First-principles data

uranium dibismuthide (P4/nmm); r²SCAN; magnetization M 0.00 μB per atom
O3-NaScO2; HSE; E_f -2.97 eV atom⁻¹
LiTiVO4 (Imma); r2SCAN+U; maximum atomic magnetic moment μ_max 1.47 μB; magnetic polarization J 0.00 T; magnetic energy difference ΔE = E_other − E_FM (lowest-energy other order) -8 meV per magnetic atom
Ti4VO5 (C2/m), no spin; r²SCAN; calculated bandgap 0.00 eV